Computed values

HSE06 predicts that CsRbPdSe2 (Imm2) has a theoretical bandgap of 1.8 eV. PBEsol gives Ge on the In site (GeIn) in Mg2La3In (C2/m) (1 in 4) a N(E) within ~0.4 eV of E_F of 0.920 states/eV per atom. HSE06 predicts that the (010) surface of AgInSTe (Cc) (13.0 Å film) has an electron affinity χ of 4.2 eV. HSE06 gives Co2GaGe2 (P-3m1) a theoretical bandgap of 0.0 eV.